Computed values

Task: estimate the HISS result for Reᵢ in c-elemental silicon (net spin 1 μB at charge 0 and 2 μB at charge -1) (remark: the spin is unsure; such barriers missed their lab check, and real ones can be far lower).
Answer: classical electron capture barrier at charge 0 from the configuration coordinate diagram 0.01 eV and non-radiative electron-capture barrier by Marcus theory, starting from charge state 0 0.01 eV

Task: estimate the HSE06 result for P_Si in zircon-type hafnium orthosilicate (net spin 1 μB at charge 0 and 0 μB at charge -1) (remark: one charge is never the lowest (negative U); it has rearranged away from the named sites; one vibration describes it poorly; such barriers missed their lab check, and real ones can be far lower).
Answer: classical electron capture barrier at charge 0 from the configuration coordinate diagram 0.01 eV, non-radiative electron-capture barrier by Marcus theory, starting from charge state 0 0.00 eV, hole capture barrier Eb (classical, CCD, initial charge state q = -1) 1.21 eV and Marcus barrier for hole capture in charge state -1 0.41 eV

Task: estimate the r2SCAN result for the In_Ga–V_N pair in α-gallium(III) nitride (net spin 1 μB at charge +2 and 0 μB at charge +1) (remark: one charge would lose its carrier to a band; such barriers missed their lab check, and real ones can be far lower).
Answer: classical electron capture barrier at charge +2 from the configuration coordinate diagram 1.29 eV and hole capture barrier Eb (classical, CCD, initial charge state q = +1) 0.44 eV

Q: What does r2SCAN give for Co on Ga's site in InGaZnO4 in P2/m (with its cations ordered, net spin 3 μB at charge +1 and 4 μB at charge 0) (remark: the spin is unsure; a lower electronic state was found; such barriers missed their lab check, and real ones can be far lower)?
A: The classical electron capture barrier at charge +1 from the configuration coordinate diagram is 0.12 eV and the hole capture barrier Eb (classical, CCD, initial charge state q = 0) is 0.08 eV.

Task: estimate the DD-r2SCAN result for Rh_Hf in m-hafnium dioxide (net spin 1 μB at charge -2 and 0 μB at charge -3, in a metastable form at charge -2) (remark: such barriers missed their lab check, and real ones can be far lower).
Answer: classical electron capture barrier at charge -2 from the configuration coordinate diagram 0.22 eV and non-radiative electron-capture barrier by Marcus theory, starting from charge state -2 0.18 eV

Q: What does HSE06 give for the Mg_Si–Hᵢ pair in low quartz (silicon dioxide) (net spin 1 μB at charge -2 and 0 μB at charge -3) (remark: one charge is never the lowest (negative U); the pair isn't bound at some charges; an unsure charge correction; one vibration describes it poorly; such barriers missed their lab check, and real ones can be far lower)?
A: The classical electron capture barrier at charge -2 from the configuration coordinate diagram is 0.85 eV, the non-radiative electron-capture barrier by Marcus theory, starting from charge state -2 is 0.16 eV and the Marcus barrier for hole capture in charge state -3 is 0.79 eV.

Q: What does HISS give for Hg on Si's site in 4H-SiC in P63mc (on the hexagonal site of Si, net spin 3 μB at charge +1 and 2 μB at charge 0) (remark: such barriers missed their lab check, and real ones can be far lower)?
A: The hole capture barrier Eb (classical, CCD, initial charge state q = 0) is 0.24 eV and the Marcus barrier for hole capture in charge state 0 is 0.19 eV.

Q: What does HISS give for Sb_Si in β-trisilicon tetranitride (net spin 1 μB at charge 0 and 0 μB at charge -1, in a metastable form at charge -1) (remark: one charge is never the lowest (negative U); such barriers missed their lab check, and real ones can be far lower)?
A: The classical electron capture barrier at charge 0 from the configuration coordinate diagram is 0.37 eV, the non-radiative electron-capture barrier by Marcus theory, starting from charge state 0 is 0.27 eV and the Marcus barrier for hole capture in charge state -1 is 1.95 eV.

Q: What does r2SCAN give for Ir on Ga's site in CuAu-I ordered InGaAs2 in P-4m2 (net spin 0 μB at charge +2 and 1 μB at charge +1) (remark: one charge would lose its carrier to a band; from an extrapolated curve; such barriers missed their lab check, and real ones can be far lower)?
A: The classical electron capture barrier at charge +2 from the configuration coordinate diagram is 0.09 eV.

Task: estimate the r2SCAN result for Te_O in monoclinic gallia (on the O site with 3 Ga neighbours at a mean 1.91 Å, net spin 1 μB at charge +1 and 0 μB at charge 0) (remark: one charge is never the lowest (negative U); the host also self-traps holes; such barriers missed their lab check, and real ones can be far lower).
Answer: hole capture barrier Eb (classical, CCD, initial charge state q = 0) 0.09 eV and Marcus barrier for hole capture in charge state 0 0.05 eV

Task: estimate the DD-r2SCAN result for S_O in monoclinic zirconium oxide in P2₁/c (on the O site with 3 Zr neighbours at a mean 2.09 Å, net spin 0 μB at charge 0 and 1 μB at charge -1) (remark: from an extrapolated curve; such barriers missed their lab check, and real ones can be far lower).
Answer: classical electron capture barrier at charge 0 from the configuration coordinate diagram 0.02 eV and non-radiative electron-capture barrier by Marcus theory, starting from charge state 0 0.03 eV

Task: estimate the r2SCAN result for Ir on Al's site in α-Al2O3 in R-3c (net spin 2 μB at charge -2 and 1 μB at charge -3) (remark: one charge is never the lowest (negative U); the spin is unsure; one vibration describes it poorly; such barriers missed their lab check, and real ones can be far lower).
Answer: classical electron capture barrier at charge -2 from the configuration coordinate diagram 0.73 eV

Task: estimate the r2SCAN result for vanadium at an interstitial site in zinc-blende Si₀.₅Ge₀.₅ (an ordered alloy, net spin 2 μB at charge +1 and 1 μB at charge 0, in a metastable form at charge +1) (remark: the spin is unsure; from an extrapolated curve; such barriers missed their lab check, and real ones can be far lower).
Answer: classical electron capture barrier at charge +1 from the configuration coordinate diagram 0.08 eV and hole capture barrier Eb (classical, CCD, initial charge state q = 0) 0.84 eV

Task: estimate the r2SCAN result for Be_In in bixbyite indium sesquioxide (on the In site with 6 O neighbours at a mean 2.19 Å, net spin 2 μB at charge +1 and 1 μB at charge 0) (remark: the same atoms are lower as another defect; the host also self-traps holes; from an extrapolated curve; such barriers missed their lab check, and real ones can be far lower).
Answer: hole capture barrier Eb (classical, CCD, initial charge state q = 0) 0.05 eV and Marcus barrier for hole capture in charge state 0 0.05 eV

Task: estimate the DD-r2SCAN result for Mg_Hf in ordered Hf₀.₅Zr₀.₅O₂ in Pc (net spin 1 μB at charge +1 and 0 μB at charge 0, in a metastable form at charge 0) (remark: the same atoms are lower as another defect; such barriers missed their lab check, and real ones can be far lower).
Answer: classical electron capture barrier at charge +1 from the configuration coordinate diagram 2.24 eV